{"compound": "polar orthorhombic (Pca21) Hf0.5Zr0.5O2 with Al on 6.25% of the cation sites and Cl on 3.12% of the anion sites", "system": "stress-free, one quasi-random Hf15Zr15Al2O62Cl2 cell", "method": "r²SCAN+rVV10", "mean Born effective charge on Al atoms [e]": 3.29, "mean Born effective charge on Hf atoms [e]": 5.24, "mean Born effective charge on Zr atoms [e]": 5.28, "mean Born effective charge on O atoms [e]": -2.62, "mean Born effective charge on Cl atoms [e]": -1.12}
{"compound": "monoclinic P21/c HfO₂ co-doped with Al (9.38%) and V (9.38%) on the cation sublattice", "system": "fully relaxed, single Hf₂₆Al₃V₃O₆₄ SQS", "method": "r²SCAN+rVV10", "mean Born effective charge on Al atoms [e]": 3.28, "mean Born effective charge on Hf atoms [e]": 5.21, "mean Born effective charge on V atoms [e]": 5.37, "mean Born effective charge on O atoms [e]": -2.52}